Calculated properties

Crystal; System; Functional; Static relative permittivity
beta-dialuminium titanium pentaoxide; +2% [001] uniaxial strain; r2SCAN; 18